Computed values

According to transition-state theory on ωB97M-V//r2SCAN+rVV10, the reaction C4H9S* → C4H8 + S* + H* at a full inhibitor layer of butanethiol (bound by BuSH + OH* → C4H9S* + H2O; 3.8 per nm²) on hydroxylated monoclinic HfO2(-111) surface with 2.3 terminal and 2.3 bridging OH groups per nm² (1.31 nm² cell) (remark: r2SCAN+rVV10 missed its lab check on layers' densities and losses; the loss may only thin the layer; with estimated vibrations) has a log10 of the net rate per site in s⁻¹, ignoring competing reactions (150 °C) of -22.3, a log10 of the net rate per site in s⁻¹, ignoring competing reactions (250 °C) of -15.5, a log10 of the net rate per site in s⁻¹, ignoring competing reactions (350 °C) of -10.9 and a log10 of the net rate per site in s⁻¹, ignoring competing reactions (450 °C) of -7.6.
According to transition-state theory on rev-vdW-DF2//r2SCAN+rVV10, the reaction O-[C10H23Si]* + MoCl5 → O-MoCl4* + [C10H23Si]Cl at a full inhibitor layer of (dimethylamino)dimethyl(octyl)silane (bound by SiMe2(nOct)(NMe2) + H* → SiC10H23* + C2H7N; 2.8 per nm²), less one molecule per cell, on amorphous SiO2 with 4.1×10¹⁴ OH/cm² (1.45 nm² cell, gas at 10 Pa) (remark: not checked against measurements; one patch of a glass that a learned potential made; the reference layer relaxed to a lower form; the slab has a lower form; with estimated vibrations) has a log10 of the net rate per site in s⁻¹, ignoring competing reactions (250 °C) of -24.4, a log10 of the net rate per site in s⁻¹, ignoring competing reactions (400 °C) of -19.5 and a log10 of the net rate per site in s⁻¹, ignoring competing reactions (550 °C) of -16.3.